First-principles data

In5As4Sb [I-4m2], (100) surface, 8.8 Å film | DFT-PBEsol | EA 4.1 eV
Janus SnSSe, two-dimensional (2D) nanosheet, 5 layers | r²SCAN+D3(BJ) (remark: doubtful) | EA 6.2 eV
monoclinic In2Ge2O7(110) slab, 10.6 Å film | DFT-PBE | EA 5.9 eV
alpha-MgH2 [P42/mnm], (001) surface, 6.0 Å film | DFT-PBE | EA 2.1 eV
Li2GaAlO4(010) slab [C2/m], 4.3 Å film | revPBE+D3(BJ) | EA 3.3 eV
Cd3Hg3S3TeSe2(10-10) slab [P31m], 12.8 Å film | DFT-PBE | EA 4.7 eV
Sn4Se5S3 [Cm], sheet, 2 layers | SCAN (remark: doubtful) | EA 5.4 eV
CaZn3O4(010) slab [Amm2], 11.8 Å film | DFT-PBEsol | EA 4.0 eV
Zn2STe [P3m1], (11-20) surface, 4.0 Å film | DFT-PBEsol | EA 3.0 eV
HgZn2S2Se(100) slab [Imm2], 7.9 Å film | HSE06@PBE | EA 3.9 eV
GeSi2N4 [P21/m], (010) surface, 5.9 Å film | HSE06@PBE | EA 4.1 eV
ordered CdS0.5Se0.5(11-20) slab [P3m1], 8.4 Å film | DFT-PBEsol | EA 4.3 eV
ordered Si1.5Ge0.5C(110) slab [C222_1], 13.6 Å film | HSE03 | EA 4.0 eV
Li2GeO3 [Cmc21], (110) surface, 4.8 Å film | HSE06@PBE | EA 2.2 eV
LaTaO4(010) slab [P2/c], 17.0 Å film | vdW-DF-C09 | EA 2.9 eV
ordered Ge0.5Si0.5O2(110) slab [C222_1], 5.0 Å film | HSE06@PBE | EA 3.6 eV